[optB88-vdW] Hf₃ZrS₈ in R-3m, +3.6% [1-100] uniaxial strain: electron effective mass m* = 0.49 m_e
[r²SCAN-L] Mg₆Te₅Se in C2/m, +2.4% shear, axes [001] and [010] (remark: doubtful): electron effective mass m* = 0.25 m_e
[DFT-LDA] In2HfCl6 in P-3m1: electron effective mass m* = 0.73 m_e
[DFT (r2SCAN)] C₇H₁₀Se₅ in P1 (remark: doubtful): electron effective mass m* = 3.82 m_e
[DFT (PBEsol)] Ag₃InAl₂Se₆ in I-4: electron effective mass m* = 0.09 m_e
[r²SCAN+rVV10] lutetium sesquisulfide in R-3m, -1% (0001) biaxial strain: electron effective mass m* = 0.58 m_e
[GLLB-SC] CBrN in Imm2: electron effective mass m* = 0.86 m_e
[PBEsol+D3(BJ)] C₁₀H₂F₄O₂S in P-1: electron effective mass m* = 1.10 m_e
[rSCAN] MgAgScSe₃ in Cm, same cell size and shape as MgAgGaSe₃: electron effective mass m* = 1.65 m_e
[EV93] K₂BaMnV₂O₈ in P-3m1, +1% (11-20) biaxial strain: electron effective mass m* = 1.90 m_e
[hybrid DFT (HSE06)] wurtzite CdS in P63mc, +1% uniaxial strain along [1-100], other dimensions held: electron effective mass m* = 0.17 m_e [expt.: unstrained CdS (P63mc): electron mass 0.2 m_e (300 K)]
[r²SCAN+D3(BJ)] C₁₄H₂₄Si₂ in C2/m (remark: doubtful): electron effective mass m* = 2.68 m_e
[TM] scheelite zirconium orthogermanate: electron effective mass m* = 1.03 m_e
[r²SCAN+rVV10] Sc4SSe3Te2 in R3m: electron effective mass m* = 0.70 m_e
[r²SCAN+rVV10] W4SeTe7 in P3m1: electron effective mass m* = 0.48 m_e
[rSCAN] carbon ditelluride in Pbcn, pressurized to 1 GPa: electron effective mass m* = 0.53 m_e